DFT results

compound; system; functional; remark; result
bare Cu(111) substrate; ordered monolayer of the thiol C11H24OS (R-SH → RS* + ½ H2, R = 11-hydroxyundecyl), surface density 5.21 molecules per nm², 2 in each cell; BEEF-vdW on rev-vdW-DF2 geometries; "this kind of calculation missed its lab check; without the metal adatoms that real thiolates bind; such changes were mostly too negative"; ΔWF upon coating -0.01 eV
lanthanum-doped wurtzite Al0.75Sc0.25N (8.33% of cation sites); (0001) film, 0% biaxial strain, Al32Sc12La4N48 SQS cell, homogeneous polarization switching via the h-BN-like structure; r2SCAN+rVV10; "this method missed its lab check; real films switch at far lower fields"; "homogeneous-switching coercive field from the path's steepest slope, forward 29.2 MV/cm; backward-switching intrinsic E_c, from the steepest gradient of the energy–polarization path 28.1 MV/cm"
polar orthorhombic (Pca21) Hf0.5Zr0.5O2 with Al on 6.25% of the cation sites and compensating vacancies on 1.56% of the O sites; (001) film at -1% biaxial strain, one quasi-random Hf15Zr15Al2O63 cell; PBEsol; not checked against measurements; "a 5.178 Å; unit-cell dimension along the b axis 4.964 Å; lattice parameter c 5.075 Å"
substitutional hafnium on an titanium site in a-Ti42C17N41; mean of the per-site values; PBEsol on r2SCAN geometries; "not checked against measurements; a learned potential made the glass; sites were chosen for an easy hop of the host's atom"; energy barrier for hopping into an adjacent Ti vacancy 1.09 eV